DFT results

crystal; symmetry; system; method; remark; result
atomic I adsorbed on Al-terminated D023-ZrAl3(110); -; -; detailed balance with unit sticking on RPBE//rev-vdW-DF2; the same calculation in rev-vdW-DF2 missed its lab check on binding energies; "log10 of the desorption rate constant in s⁻¹ (200 °C) -14.3; log10 of the desorption rate constant in s⁻¹ (300 °C) -9.4; log10 of the desorption rate constant in s⁻¹ (400 °C) -5.9"
solid Fe(C17H29)(P5) (C17H29 has SMILES CC(C)(C)c1cc(C(C)(C)C)[c-](C(C)(C)C)c1); -; molecular crystal, space group P21/c, 4 formula units per primitive cell; rev-vdW-DF2; -; "mean Fe-P bond length 2.374 Å; mean Fe-C bond length 2.096 Å; shortest intermolecular P-H contact 2.82 Å; shortest intermolecular H-H contact 2.26 Å; shortest intermolecular C-H contact 2.93 Å"
non-crystalline GaF3; -; ligand transfer F* + TiCl4 → Cl* + TiFCl3, which hands Cl to a top Ga atom (originally bonded to 5 F), in-plane supercell area: 1.39 nm2; HSE06-D3(BJ)//r2SCAN+rVV10; "not checked against measurements; one site of one small amorphous model"; "energy of the most strongly bound state found (relative to the separated reactants) -2.15 eV; reaction energy (from the most strongly bound state found to the separated products) 1.55 eV"
MgO; Fm-3m; substitutional tin impurity at the magnesium site, net spin moment: 0 μB for charge +2, 1 μB for charge +1; HSE06; "one charge is never the lowest (negative U); from an extrapolated curve; such values missed their lab check"; "relaxation energy (charge +1, from the geometry of charge +2) 1.50 eV; Huang Rhys factor (charge +1, from the geometry of charge +2) 19"